Simulation summary

ionizing collision of an electron with a free AlHBr molecule producing AlH + Br⁺ + 2e | B2GP-PLYP-D3(BJ)//ωB97X-D3(BJ) (remark: not checked against measurements) | thermochemical threshold at 0 K: 14.67 eV
electron-impact fragmentation of Mo(CO)2(N2) gas into the anion Mo(CO)(N2)⁻ and the cation CO⁺ | PBE0-D3(BJ)//ωB97X-D3(BJ) (remark: not checked against measurements; the double hybrid and the other functionals disagree; a ground state's spin is unsure) | thermochemical threshold at 0 K: 15.10 eV
the gas-phase dissociative electron attachment e⁻ + nHexNH2 → NH2CH2CH2CH2CH2⁻ + C2H5, parent molecule: hexylamine | CCSD(T)//ωB97X-D3(BJ) (remark: not checked against measurements) | thermochemical threshold at 0 K: 3.49 eV
gas-phase dissociative electron attachment e⁻ + MoO2MeCl → Mo(O)MeCl⁻ + O | CCSD(T)//ωB97X-D3(BJ) (remark: not checked against measurements; some of this molecule's thresholds have a large triples correction) | thermochemical threshold at 0 K: 4.90 eV
gas-phase electron-impact dissociative ionization FeF(CO)3 + e⁻ → CO⁺ + FeF(CO)2 + 2e⁻ | ωB97M-V//ωB97X-D3(BJ) (remark: not checked against measurements; a ground state's spin is unsure) | thermochemical threshold at 0 K: 14.93 eV
the gas-phase dissociative electron attachment e⁻ + RuO2I2 → RuO2I⁻ + I | B2GP-PLYP-D3(BJ)//ωB97X-D3(BJ) (remark: not checked against measurements) | thermochemical threshold at 0 K: -1.30 eV
the gas-phase dissociative ionization e⁻ + CClI → CI⁺ + Cl + 2 e⁻ | PBE0-D3(BJ)//ωB97X-D3(BJ) | thermochemical threshold at 0 K: 12.17 eV
gas-phase electron-impact dissociative ionization e + SiCl2I → SiClI⁺ + Cl + 2e | PBE0-D3(BJ)//ωB97X-D3(BJ) (remark: not checked against measurements) | thermochemical threshold at 0 K: 12.01 eV
gas-phase electron-impact dissociative ionization e + RhBr(CO)3 → Rh(CO)3⁺ + Br + 2e | CCSD(T)//ωB97X-D3(BJ) (remark: not checked against measurements) | thermochemical threshold at 0 K: 10.67 eV
gas-phase dissociative electron attachment e⁻ + TiCl(NMe2)2 → TiCl(NMe2) + NMe2⁻ | ωB97M-V//ωB97X-D3(BJ) (remark: not checked against measurements) | thermochemical threshold at 0 K: 2.99 eV
gas-phase dissociative electron attachment e⁻ + HfMeCl3 → HfCl3⁻ + CH3 | CCSD(T)//ωB97X-D3(BJ) (remark: not checked against measurements) | thermochemical threshold at 0 K: 1.89 eV
gas-phase dissociative electron attachment e⁻ + ZnMe(NEtMe) → ZnMe⁻ + NEtMe | r²SCAN-D4//ωB97X-D3(BJ) (remark: not checked against measurements) | thermochemical threshold at 0 K: 2.08 eV
gas-phase ion-pair formation e⁻ + GeMe3(SiH3) → GeMe2(SiH3)⁺ + CH3⁻ + e⁻ | ωB97M-V//ωB97X-D3(BJ) (remark: not checked against measurements) | thermochemical threshold at 0 K: 9.68 eV
gas-phase ion-pair formation e⁻ + WCpH → WCp⁺ + H⁻ + e⁻ | r²SCAN-D4//ωB97X-D3(BJ) (remark: not checked against measurements; a ground state's spin is unsure) | thermochemical threshold at 0 K: 9.02 eV
gas-phase dissociative electron attachment e⁻ + Ir(C5Me5)(C2H4)2 → Ir(C2H4)2⁻ + C5Me5 | r²SCAN-D4//ωB97X-D3(BJ) (remark: not checked against measurements) | thermochemical threshold at 0 K: 2.80 eV
reaction Ag(C2H4)(g) + e⁻ → Ag⁻(g) + C2H4(g) | r²SCAN-D4//ωB97X-D3(BJ) (remark: not checked against measurements) | thermochemical threshold at 0 K: -1.04 eV
gas-phase ion-pair formation e⁻ + AlMe(OH) → AlMe⁺ + OH⁻ + e⁻ | PBE0-D3(BJ)//ωB97X-D3(BJ) (remark: not checked against measurements) | thermochemical threshold at 0 K: 10.04 eV
the gas-phase dissociative ionization e⁻ + SiF3(NEt2) → SiF2(NEt2)⁺ + F + 2 e⁻ | B2GP-PLYP-D3(BJ)//ωB97X-D3(BJ) (remark: not checked against measurements) | thermochemical threshold at 0 K: 13.81 eV
the gas-phase dissociative electron attachment e⁻ + SO2F2 → SOF2 + O⁻ | CCSD(T)//ωB97X-D3(BJ) (remark: not checked against measurements) | thermochemical threshold at 0 K: 2.78 eV
gas-phase dissociative ionization e⁻ + WOCl4(SMe2) → WOCl4⁺ + Me2S + 2 e⁻ | PBE0-D3(BJ)//ωB97X-D3(BJ) (remark: not checked against measurements) | thermochemical threshold at 0 K: 10.99 eV
gas-phase electron-impact dissociative ionization e + C2F3 → CF2C⁺ + F + 2e, parent molecule: trifluorovinyl radical | ωB97M-V//ωB97X-D3(BJ) (remark: not checked against measurements) | thermochemical threshold at 0 K: 15.12 eV
gas-phase ion-pair dissociation e⁻ + SF3Cl → SF3⁺ + Cl⁻ + e⁻ | ωB97M-V//ωB97X-D3(BJ) (remark: not checked against measurements) | thermochemical threshold at 0 K: 7.08 eV
the gas-phase ion-pair formation e⁻ + Cu(OEt) → Cu⁻ + OEt⁺ (rearranged) + e⁻ | CCSD(T)//ωB97X-D3(BJ) (remark: not checked against measurements) | thermochemical threshold at 0 K: 7.81 eV
the gas-phase dissociative electron attachment e⁻ + SiH(NH2)2 → SiH(NH2) + NH2⁻ | CCSD(T)//ωB97X-D3(BJ) (remark: not checked against measurements) | thermochemical threshold at 0 K: 2.01 eV